{"compound": "AgIr2In3", "space_group": "P4/mmm, No. 123", "system": "same cell size and shape as Cd3Ir2Ag", "method": "PBEsol+SOC", "density of states within about 0.2 eV of the Fermi level [states/eV per atom]": 0.534}
{"compound": "Zr2Lu3N4", "space_group": "P-3m1, No. 164", "method": "LDA (VWN)+SOC", "density of states within about 0.2 eV of the Fermi level [states/eV per atom]": 0.388}
{"compound": "SrFeCoSi2", "space_group": "I-4m2", "method": "GGA-PBEsol", "density of states within about 0.2 eV of the Fermi level [states/eV per atom]": 0.612, "shear modulus (Hill average) [GPa]": 70.01, "Young's modulus (Hill average) [GPa]": 165.4, "elastic constant C11 [GPa]": 216.7, "elastic constant C12 [GPa]": 66.17, "elastic constant C13 [GPa]": 48.17}
{"compound": "Al4Pt2RhAg", "space_group": "P4mm, No. 99", "method": "GGA-PBEsol", "density of states within about 0.2 eV of the Fermi level [states/eV per atom]": 0.346}